## Mn<sub>2</sub>NiPt<sub>6</sub> in Fmmm
DFT-PBEsol results
remark: not the ground state
a-axis lattice constant: 3.862 Å
lattice constant b: 11.27 Å
lattice constant c: 11.58 Å
mass density: 17.64 g/cm3
average nearest-neighbour interatomic distance: 2.604 Å
closest atom–atom distance: 2.583 Å